Computed values

WSe2 (tungsten diselenide), 2D form by DFT (LDA) => electron affinity 3.69 eV
orthorhombic V2NiRh [Cmcm] by DFT (r2SCAN) => cell volume per atom 12.6 A^3/atom
tetragonal Ca4BiTe2Br [I4/mmm], P-for-Bi substitution, 1 out of 5 by DFT-PBEsol => substitutional energy -0.83 eV
monoclinic K2AlGaSe4 [C2] by hybrid DFT (HSE06) => calculated VBM–CBM gap 3.58 eV
trigonal RbLiGeF6 [P312], (11-20) surface, thickness t = 10.4 Å by DFT (LDA) => electron affinity 4.31 eV
monoclinic AsSeCl [P21/m] by rev-vdW-DF2 => ΔEf -0.44 eV per atom
orthorhombic Zr6NO2 [Pnnm], (001) surface, thickness t = 9.7 Å by vdW-DF2 (remark: doubtful: it includes the strain energy of another functional's geometry) => surface energy 1.54 J m-2
monoclinic ZrTa5Mo6 [C2/m], neutral Zr-on-Ta antisite defect (site 1 of 3), cell size N_atoms = 24 by HSEsol => mean density of states in a window of roughly ±0.4 eV centred on EF 0.860 states/eV per atom
tetragonal MgAg2TiS4 [I-4] by r²SCAN+D3(BJ)-ATM (remark: doubtful: it includes the strain energy of another functional's geometry) => ΔEf -1.05 eV per atom
trigonal HfNi2As2 [P-3m1], (11-20) surface, thickness t = 3.9 Å by vdW-DF-C09 => mean density of states in a window of roughly ±0.2 eV centred on EF 0.757 states/eV per atom
Ca6HfSe6S2 [I4/mmm] by DFT-PBEsol => electron effective mass 0.50 m_0
orthorhombic TaVO5 [Pnma], Zn-for-vanadium substitution, 1 out of 4 by r²SCAN+rVV10 (remark: doubtful: it includes the strain energy of another functional's geometry) => substitutional energy 10.11 eV